Task: estimate the DD-PBE0 on HSE06 geometries result for Y_Ge–P_Ge in hexagonal GeO₂ (charge +1, spin 1/2, about C1 symmetry, nucleus: Ge with 4 O at 1.74 Å, 3.68 Å from the atom with the most spin) (remark: a lower, rearranged state exists).
Answer: quadrupole coupling eQVzz/h of ⁷³Ge 11.9 MHz and net spin on the atom (in its Voronoi cell) 0.000 electrons